Computed values

[HISS] zircon (ZrSiO₄), Al replacing Si, net spin 2 μB at charge +1 and 1 μB at charge 0 (remark: the same atoms are lower as another defect; from an extrapolated curve; such values missed their lab check): energy released on relaxing charge state +1 from the equilibrium geometry of charge state 0 to its own = 1.38 eV, Huang–Rhys factor for lattice relaxation after the charge-state change 0 → +1, evaluated in charge state +1 = 33
[HISS] 4H-SiC, N replacing C next to a vacancy on the C sublattice, on the hexagonal site of C and the quasi-cubic site of C, net spin 0 μB at charge +1 and 1 μB at charge 0, in a metastable form at charge +1 (remark: such values missed their lab check): energy released on relaxing charge state +1 from the equilibrium geometry of charge state 0 to its own = 0.62 eV, Huang–Rhys factor for lattice relaxation after the charge-state change 0 → +1, evaluated in charge state +1 = 14, ħω_eff, charge state q = +1, along the +1/0 configuration coordinate = 40 meV, energy released on relaxing charge state 0 from the equilibrium geometry of charge state +1 to its own = 0.64 eV, Huang–Rhys factor for lattice relaxation after the charge-state change +1 → 0, evaluated in charge state 0 = 13, ħω_eff, charge state q = 0, along the +1/0 configuration coordinate = 43 meV
[HISS] AlN, vacancy on the Al sublattice next to a vacancy on the N sublattice, net spin 0 μB at charge 0 and 1 μB at charge -1 (remark: a lower electronic state was found; such values missed their lab check): energy released on relaxing charge state 0 from the equilibrium geometry of charge state -1 to its own = 1.42 eV, Huang–Rhys factor for lattice relaxation after the charge-state change -1 → 0, evaluated in charge state 0 = 39, ħω_eff, charge state q = 0, along the 0/-1 configuration coordinate = 33 meV, energy released on relaxing charge state -1 from the equilibrium geometry of charge state 0 to its own = 1.50 eV, Huang–Rhys factor for lattice relaxation after the charge-state change 0 → -1, evaluated in charge state -1 = 37, ħω_eff, charge state q = -1, along the 0/-1 configuration coordinate = 37 meV
[HISS] Ge, substitutional C atom next to a substitutional P atom, net spin 0 μB at charge +1 and 1 μB at charge 0 (remark: a lower electronic state was found; the pair isn't bound at some charges; from an extrapolated curve; such values missed their lab check): energy released on relaxing charge state 0 from the equilibrium geometry of charge state +1 to its own = 0.83 eV
[DD-r2SCAN] c-BAs, Mn replacing B, net spin 3 μB at charge +1 and 4 μB at charge 0 (remark: may be a broken-symmetry spin state; such values missed their lab check): energy released on relaxing charge state +1 from the equilibrium geometry of charge state 0 to its own = 0.07 eV, Huang–Rhys factor for lattice relaxation after the charge-state change 0 → +1, evaluated in charge state +1 = 3.3, ħω_eff, charge state q = +1, along the +1/0 configuration coordinate = 20 meV, energy released on relaxing charge state 0 from the equilibrium geometry of charge state +1 to its own = 0.08 eV, Huang–Rhys factor for lattice relaxation after the charge-state change +1 → 0, evaluated in charge state 0 = 3.7, ħω_eff, charge state q = 0, along the +1/0 configuration coordinate = 22 meV
[DFT-r2SCAN] monoclinic ZrO₂, As replacing O, on the O site with 4 Zr neighbours at a mean 2.21 Å, net spin 0 μB at charge +3 and 1 μB at charge +2, in a metastable form at charge +2 (remark: it has rearranged away from the named sites; one charge is never the lowest (negative U); from an extrapolated curve; such values missed their lab check): energy released on relaxing charge state +2 from the equilibrium geometry of charge state +3 to its own = 0.63 eV, Huang–Rhys factor for lattice relaxation after the charge-state change +3 → +2, evaluated in charge state +2 = 14
[HISS] α-Al₂O₃, Ga replacing Al next to a H interstitial defect, net spin 0 μB at charge -1 and 1 μB at charge -2 (remark: such values missed their lab check): energy released on relaxing charge state -1 from the equilibrium geometry of charge state -2 to its own = 1.83 eV, Huang–Rhys factor for lattice relaxation after the charge-state change -2 → -1, evaluated in charge state -1 = 32, ħω_eff, charge state q = -1, along the -1/-2 configuration coordinate = 51 meV, ħω_eff, charge state q = -2, along the -1/-2 configuration coordinate = 49 meV, emission FWHM at 0 K for hole capture in charge state -2 = 0.75 eV
[DFT-HSE06] α-quartz SiO₂, B interstitial defect, net spin 0 μB at charge +1 and 1 μB at charge 0, in a metastable form at charge 0 (remark: one charge is never the lowest (negative U); from an extrapolated curve; such values missed their lab check): energy released on relaxing charge state 0 from the equilibrium geometry of charge state +1 to its own = 1.56 eV, Huang–Rhys factor for lattice relaxation after the charge-state change +1 → 0, evaluated in charge state 0 = 58
[DFT-HSE06] 2H-WS₂ in P6₃/mmc, no. 194, vacancy on the W sublattice, net spin 2 μB at charge -2 and 1 μB at charge -3 (remark: the spin is unsure; an unsure charge correction; such values missed their lab check): energy released on relaxing charge state -2 from the equilibrium geometry of charge state -3 to its own = 0.07 eV, Huang–Rhys factor for lattice relaxation after the charge-state change -3 → -2, evaluated in charge state -2 = 4.4, ħω_eff, charge state q = -2, along the -2/-3 configuration coordinate = 17 meV, energy released on relaxing charge state -3 from the equilibrium geometry of charge state -2 to its own = 0.06 eV, Huang–Rhys factor for lattice relaxation after the charge-state change -2 → -3, evaluated in charge state -3 = 3.6, ħω_eff, charge state q = -3, along the -2/-3 configuration coordinate = 16 meV
[DD-r2SCAN] beta-Si₃N₄, Al replacing Si next to a H interstitial defect, net spin 0 μB at charge 0 and 1 μB at charge -1, in a metastable form at charge -1 (remark: one charge is never the lowest (negative U); such values missed their lab check): energy released on relaxing charge state 0 from the equilibrium geometry of charge state -1 to its own = 1.98 eV, Huang–Rhys factor for lattice relaxation after the charge-state change -1 → 0, evaluated in charge state 0 = 32, ħω_eff, charge state q = 0, along the 0/-1 configuration coordinate = 59 meV, ħω_eff, charge state q = -1, along the 0/-1 configuration coordinate = 54 meV, emission FWHM at 0 K for hole capture in charge state -1 = 0.89 eV
[DD-r2SCAN] diamond cubic Si in Fd-3m, Bi on Si's site next to Bi on Si's site, net spin 0 μB at charge +2 and 1 μB at charge +1 (remark: one charge is never the lowest (negative U); the pair isn't bound at some charges; such values missed their lab check): energy released on relaxing charge state +2 from the equilibrium geometry of charge state +1 to its own = 0.02 eV, Huang–Rhys factor for lattice relaxation after the charge-state change +1 → +2, evaluated in charge state +2 = 1.0, ħω_eff, charge state q = +2, along the +2/+1 configuration coordinate = 19 meV, energy released on relaxing charge state +1 from the equilibrium geometry of charge state +2 to its own = 0.02 eV, Huang–Rhys factor for lattice relaxation after the charge-state change +2 → +1, evaluated in charge state +1 = 0.87, ħω_eff, charge state q = +1, along the +2/+1 configuration coordinate = 17 meV
[HISS] HfZrO₄ in Pc, no. 7, Si replacing Hf, net spin 0 μB at charge 0 and 1 μB at charge -1, in a metastable form at charge -1 (remark: it has rearranged away from the named sites; such values missed their lab check): energy released on relaxing charge state 0 from the equilibrium geometry of charge state -1 to its own = 1.05 eV, Huang–Rhys factor for lattice relaxation after the charge-state change -1 → 0, evaluated in charge state 0 = 19, ħω_eff, charge state q = 0, along the 0/-1 configuration coordinate = 48 meV, ħω_eff, charge state q = -1, along the 0/-1 configuration coordinate = 46 meV